Q: What does HSE give for CsAg<sub>2</sub>CdAlS<sub>4</sub> (P2/c, No. 13)?
A: The calculated energy gap is 3.27 eV.

Task: estimate the r²SCAN result for Hf<sub>2</sub>O<sub>2</sub>SeS (P2<sub>1</sub>, No. 4).
Answer: calculated energy gap 2.99 eV

Task: estimate the HSE06+D3 result for CuHgTeI (Pmma, No. 51).
Answer: calculated energy gap 2.00 eV

Q: What does r²SCAN give for antiperovskite Li<sub>3</sub>SeF?
A: The calculated energy gap is 4.77 eV.

Task: estimate the HSE result for potassium tin oxide (K<sub>2</sub>Sn<sub>2</sub>O<sub>3</sub>) (C2/m, No. 12).
Answer: calculated energy gap 1.73 eV

Task: estimate the DD-RSH-CAM with spin-orbit coupling result for Mg<sub>2</sub>SeS (Pmmn, No. 59).
Answer: calculated energy gap 4.09 eV

Task: estimate the DD-r2SCANH with spin-orbit coupling result for La<sub>3</sub>AsSe<sub>3</sub> (R3c, No. 161).
Answer: calculated energy gap 1.56 eV

Task: estimate the HSE result for Zn<sub>2</sub>O(SeO<sub>3</sub>) (P2<sub>1</sub>3, No. 198).
Answer: calculated energy gap 4.86 eV

Q: What does r2SCAN+rVV10 give for HgCd2O2(OH)Cl (C2/m)?
A: The calculated energy gap is 1.49 eV.

Q: What does HSE give for Al4CO4 (Cmc21)?
A: The calculated energy gap is 5.18 eV.

Q: What does r²SCAN give for MnFe3PTe2Cl2 (Pc)?
A: The calculated energy gap is 0.24 eV.

Q: What does HSE give for Na<sub>2</sub>GeO<sub>3</sub> (Cmc2<sub>1</sub>, No. 36)?
A: The calculated energy gap is 4.92 eV.

Q: What does r²SCAN give for Nb9Ga4C6 (P-31m)?
A: The calculated energy gap is 0.00 eV.

Task: estimate the GGA-PBEsol result for Ca4AlSi3 (Imm2).
Answer: calculated energy gap 0.00 eV

Q: What does r²SCAN give for GaSi4C4N (C2)?
A: The calculated energy gap is 1.92 eV.

Task: estimate the r²SCAN result for ThMg26B54 (P6/mmm).
Answer: calculated energy gap 0.00 eV

Q: What does HSEsol give for chalcopyrite CdSiAs<sub>2</sub>?
A: The calculated energy gap is 1.54 eV.
As measured, it has a band gap of 1.55 eV (chalcopyrite).

Q: What does r²SCAN give for Ca12Te4O25 (P1)?
A: The calculated energy gap is 3.27 eV.

Q: What does HSE give for barium hafnium titanium oxide (Ba<sub>3</sub>HfTi<sub>2</sub>O<sub>9</sub>) (P-3m1, No. 164)?
A: The calculated energy gap is 3.67 eV.

Task: estimate the HSE result for TlF<sub>3</sub>·H<sub>2</sub>O (Cm, No. 8).
Answer: calculated energy gap 4.03 eV

Task: estimate the HSE result for BaCH<sub>4</sub> (Pnma, No. 62).
Answer: calculated energy gap 3.69 eV

Task: estimate the HSE result for NaBaPdAlS4 (#82).
Answer: calculated energy gap 1.90 eV

Task: estimate the HSE result for LuTh2GeSi4 (Amm2).
Answer: calculated energy gap 0.00 eV

Q: What does r²SCAN give for protactinium cobalt boride (Pa<sub>3</sub>Co<sub>20</sub>B<sub>6</sub>) (Fm-3m, No. 225)?
A: The calculated energy gap is 0.00 eV.